According to rSCAN, Mg2AgZn2Hg in C2/m (remark: doubtful: it includes the strain energy of another functional's geometry) has an energy relative to the composition-weighted average of Mg2AgZn3 and Mg2AgHg3 in their R-3m forms of -2.777 meV/atom.